LiSbS2 (space group P4/mmm, #123) was studied in revTPSS, where its V/N equals 19.8 Å³ per atom.
Hg4Se2TeS (space group P3m1) (1 + 1 superlattice) was studied in Stillinger-Weber (force field), where its Hill shear modulus equals 17.23 GPa, its aggregate Young's modulus Y (VRH) equals 46.45 GPa, its single-crystal elastic constant C11 equals 72.53 GPa, its single-crystal elastic constant C12 equals 39.93 GPa, its single-crystal elastic constant C13 equals 37.69 GPa and its single-crystal elastic constant C33 equals 82.22 GPa.
2H delafossite AuAlO2 was studied in SevenNet-0 (machine-learned potential), where its V/N equals 11.5 Å³ per atom.
A free-standing 2D crystal of indium(II) telluride (InTe) (two layers, parallel, Te over In) was studied in hybrid DFT (HSE06), where its calculated bandgap energy equals 1.59 eV.
CoPtNi2Cu2 (space group P3m1) (1 + 1 superlattice) was studied in r²SCAN+rVV10, where its density of electronic states g(E) within roughly 0.4 eV on either side of the Fermi level equals 0.900 states/eV per atom, its spin polarisation in the vicinity of the Fermi level equals -63.26 % and its max. atomic spin moment ms equals 1.941 μ_B.
HfZrSnSiO8 (space group I-4m2, #119) (1 + 1 superlattice) was studied in HSE06@PBE, where its calculated bandgap energy equals 5.38 eV.
MgZnSe2 (space group Pca21, #29) (2 + 2 superlattice) was studied in BLYP+D3, where its electron effective mass m* equals 0.16 m₀.
Within DFT (LDA), RuPtIr2Co2 (space group Pm, #6) (2 + 2 superlattice) is found to have a ΔEf of 0.05 eV/atom.
Within r²SCAN+rVV10, VMoSSeTe2 (space group P3m1) (1 + 1 superlattice) is found to have a density of electronic states g(E) within roughly 0.4 eV on either side of the Fermi level of 0.195 states/eV per atom, a spin polarisation in the vicinity of the Fermi level of -27.69 % and a max. atomic spin moment ms of 1.042 μ_B.
Within SCAN, ScTlSeS (space group P2/m, #10) (1 + 1 superlattice) is found to have a calculated bandgap energy of 0.60 eV.
A free-standing 2D crystal of cuprous iodide (CuI) (two layers, turned 180°, I over a hollow) was studied in HSE03, where its EA equals 2.49 eV.
AgAlSeS (space group I212121, #24) (1 + 1 superlattice) was studied in hybrid DFT (HSE06), where its calculated bandgap energy equals 2.71 eV.